First-principles data

At the r²SCAN level, L12 AlCo$_{3}$ (remark: doubtful: it includes the strain energy of another functional's geometry) shows a formation energy from the elements of -0.20 eV atom⁻¹.

At the r²SCAN level, MgSn$_{2}$TeO$_{6}$ [Fm-3m, #225] shows a formation energy from the elements of -1.43 eV atom⁻¹.

According to PW91, TaPF [Cmmm, #65] has a formation energy from the elements of -1.10 eV atom⁻¹.

According to DFT-LDA, In$_{2}$Ga$_{3}$AlSb$_{6}$ [Cm, #8] (remark: doubtful: it includes the strain energy of another functional's geometry) has a formation energy from the elements of -0.09 eV atom⁻¹.

According to r²SCAN+D3(BJ), Bi$_{2}$As$_{4}$SeTe$_{8}$ [Cm, #8] has a formation energy from the elements of -0.08 eV atom⁻¹.

According to GGA-PBE, TaSiC$_{2}$ [P3m1, #156] has a formation energy from the elements of -0.02 eV atom⁻¹.

According to GGA-PBE, InGaAlSb$_{3}$ [Cm, #8] has a formation energy from the elements of -0.13 eV atom⁻¹.

At the GGA-PBEsol level, Zr3Ag3Hg2 [Pmm2] shows a formation energy from the elements of -0.06 eV atom⁻¹.

At the GGA-PBE level, Se$_{3}$MoO$_{12}$ [P4, #75] (remark: doubtful: it includes the strain energy of another functional's geometry) shows a formation energy from the elements of -0.20 eV atom⁻¹.

At the PBE+U level, Cs$_{2}$V$_{2}$Al$_{2}$O$_{7}$ [Cm, #8] shows a formation energy from the elements of -2.59 eV atom⁻¹.

At the DFT-LDA level, Tl2Ga2Se3Te [P3m1] (remark: doubtful: it includes the strain energy of another functional's geometry) shows a formation energy from the elements of -0.26 eV atom⁻¹.

At the BLYP level, SnZn$_{4}$O$_{5}$ [R3m, #160] (remark: doubtful: it includes the strain energy of another functional's geometry) shows a formation energy from the elements of -1.45 eV atom⁻¹.

According to SCAN, GeSn2C3 [C2/m] (remark: doubtful: it includes the strain energy of another functional's geometry) has a formation energy from the elements of 0.96 eV atom⁻¹.

According to optB88-vdW, W$_{4}$STe$_{7}$ [Cm, #8] has a formation energy from the elements of -0.08 eV atom⁻¹.

At the PBE+U level, Sr2V6O13 [Cm] shows a formation energy from the elements of -2.69 eV atom⁻¹.

At the GGA-PBEsol level, ZrMoN$_{2}$ [R-3m, #166] shows a formation energy from the elements of -1.13 eV atom⁻¹.